Q: What does DFT (r2SCAN) give for Mn2Co5Ir9 in P-6m2?
A: The volume per atom is 13 A^3/atom.

Task: estimate the DFT (r2SCAN) result for the neutral nitrogen vacancy in Ti39PdN40 in I4 (nitrogen-rich environment).
Answer: E_f -3.5 eV

Task: estimate the DFT (r2SCAN) result for Al2Ir in Fm-3m.
Answer: net magnetic moment μ 0.0 μ_B/atom

Task: estimate the r2SCANh result for Cd6Mg24AgTlO32 in Cm.
Answer: ΔE_f -2.4 eV per atom

Q: What does hybrid DFT (HSE06) give for TaTiCsO5 in Pnma?
A: The calculated minimum vertical gap between the valence and conduction bands is 4.93 eV, the calculated E_g (with SOC) is 4.76 eV, the ρ_calc is 5.89 g/cc and the ΔE vs. competing phases is -5 meV/atom.

Q: What does DFT (r2SCAN) give for Y2Mg7Sn in P4/mmm?
A: The bulk modulus K is 41 GPa.

Task: estimate the DFT (PBEsol) result for Ir4GaGe3 in Pm.
Answer: shear modulus of elasticity 59 GPa and E-modulus 159 GPa

Task: estimate the r2SCAN+rVV10 result for ZrLu14Te18 in P-1.
Answer: volume per atom 29 A^3/atom

Task: estimate the r2SCAN+rVV10, with faces that a learned potential relaxed and DFT didn't result for La4Cu2Ga2Si2BrF in R3m.
Answer: formation energy of a 5 nm nanoparticle from MLIP-relaxed slabs (no DFT relaxation) -1.154 eV per atom

Q: What does DFT (r2SCAN) give for SrCaU2O8 in P2/m?
A: The ΔE_f is -3.5 eV per atom.

Q: What does DFT (r2SCAN) give for the (10-10) face of Ta10Ge6Si in P-31m?
A: The surface energy is 1.9 J/m2.

Q: What does hybrid DFT (HSE06) give for ZrPdO4 in Cmmm?
A: The calculated minimum vertical gap between the valence and conduction bands is 1.81 eV.

Task: estimate the DFT (r2SCAN) result for the (001) face of SnRh2Te in P21/m (remark: on (001), next to Rh).
Answer: r2SCAN E_act for H2_ads dissociation 0.07 eV, transition-state energy E_TS for dissociative adsorption of H2 (r²SCAN) -0.38 eV and dissociative chemisorption energy of H2 with fragments on neighbouring sites at the r²SCAN level -0.42 eV

Task: estimate the DFT (r2SCAN) result for ZrMg22Tb6 in R3m.
Answer: ΔE_f 0.0 eV per atom

Task: estimate the DFT (r2SCAN) result for La4BaSi3 in I4/mcm.
Answer: ρ_calc 5.47 g/cc, ΔE vs. competing phases 73 meV/atom, E_coh 4.56 eV per atom and density of states at the Fermi level 0.50 per eV per atom

Q: What does G0W0 with spin-orbit coupling give for Hg2AgBa2RbSe2S2F2 in C2/m?
A: The calculated band gap is 2.7 eV.